First-principles data

| Compound | Symmetry | Case | Theory | DOS within ~0.2 eV of EF [states/eV per atom] |
|---|---|---|---|---|
| CaInMg (100) surface | Pnma, orthorhombic | 7.7 Å film | r2SCAN | 0.547 |